First-principles data

r2SCAN gives TiCoPd2 in P4/mmm a largest atomic moment of 1.44 μB, a magnetisation of 0.17 T, a size of the spin polarisation at Fermi level of 78 % and a lead of parallel spins over the best other order of 13 meV per magnetic atom.
r²SCAN+U gives V₄Si₄O₁₃ in P1̄, #2 a largest atomic moment of 2.21 μB, a magnetisation of 0.00 T and a lead of parallel spins over the best other order of -10 meV per magnetic atom.
r2SCAN gives Mn2SnGe in P-1 (remark: the magnetic order is undecided) a largest atomic moment of 3.89 μB, a magnetisation of 0.94 T, a size of the spin polarisation at Fermi level of 11 % and a lead of parallel spins over the best other order of -3 meV per magnetic atom.
r2SCAN gives ThFe₂SiC in Cmcm, #63 a largest atomic moment of 2.26 μB, a magnetisation of 0.00 T, a size of the spin polarisation at Fermi level of 0.00 % and a lead of parallel spins over the best other order of -151 meV per magnetic atom.
r2SCAN predicts that Th3Co13B2 in P6/mmm (remark: the magnetic order is undecided) has a largest atomic moment of 1.81 μB, a magnetisation of 0.69 T, a size of the spin polarisation at Fermi level of 68 % and a lead of parallel spins over the best other order of 3.8 meV per magnetic atom.
r2SCAN gives Sc₄MgSi₂ in C2/m, #12 (remark: the magnetic order is undecided) a largest atomic moment of 0.05 μB, a magnetisation of 0.03 T, a size of the spin polarisation at Fermi level of 6 % and a lead of parallel spins over the best other order of 1 meV per magnetic atom.
r2SCAN predicts that LuIrO₄ in P2₁/c, #14 has a largest atomic moment of 0.72 μB, a magnetisation of 0.00 T, a size of the spin polarisation at Fermi level of 0.00 % and a lead of parallel spins over the best other order of -21 meV per magnetic atom.
r²SCAN+U predicts that CrTiO₃ in R3c, #161 has a largest atomic moment of 2.37 μB, a magnetisation of 0.46 T and a lead of parallel spins over the best other order of -36 meV per magnetic atom.